Relaxed structures from a DFT study of the gas-phase protolysis YCl3 + H2O2 → Y(OOH)Cl2 + HCl

They can include metastable forms and fragments. Learned potentials proposed many of the starting structures.

A free molecule (2 Cl, 1 H, 2 O and 1 Y atoms, singlet), relaxed in ωB97X-D3(BJ):
6
pbc="F F F"
Y 0.358 -0.059 0.692
Cl 2.627 -0.659 1.42
Cl -1.101 1.456 1.959
O -0.611 -1.193 -0.804
O -0.213 0.04 -1.488
H -1.059 0.415 -1.779

The reactants' complex (3 Cl, 2 H, 2 O and 1 Y atoms, singlet), relaxed in ωB97X-D3(BJ):
8
pbc="F F F"
Y -0.058 -1.106 0.238
Cl -1.208 -0.178 2.232
Cl 2.192 -2.028 0.535
Cl -1.362 -2.16 -1.543
O 0.788 1.104 -0.252
H 1.2 1.514 -1.031
O -0.615 1.249 -0.518
H -0.936 1.606 0.338
